According to r²SCAN, monoclinic Sn2SiGe5 [Cm] has an average distance between Si and its 4 nearest neighbours of 2.481 angstrom and an average distance between Ge and its 4 nearest neighbours of 2.523 angstrom. According to PBEsol, SnSi3O8 [P1] has an average distance between Si and its 4 nearest neighbours of 1.626 angstrom. According to r²SCAN, Sn3Si2Ge [Cm] has an average distance between Si and its 4 nearest neighbours of 2.560 angstrom. At the r²SCAN level, monoclinic Zn2SiGeN4 [Pc] shows an average distance between Si and its 4 nearest neighbours of 1.748 angstrom and an average distance between Ge and its 4 nearest neighbours of 1.857 angstrom.